Simulation summary

DFT (r2SCAN) gives iron nickel silicide (FeNi5Si) (P4/mmm) a mass per unit volume of 7.86 g/cm3, a cohesive energy of the solid of 4.85 eV per atom and a density of states at the Fermi energy of 0.529 per eV per atom.